V_O near the a-Al2O3/a-SiO2 interface, within a-Al2O3, 0.5 Å beyond interface 2, first shell of 3 Al / TASK (remark: one site in one model; a metastable level in HSE06; includes a wider rearrangement of the stack; not converged with the cell's size; the same calculation in HSE06 missed its lab check) / +1/0 trap level above the valence band edge of amorphous Al2O3 2.41 eV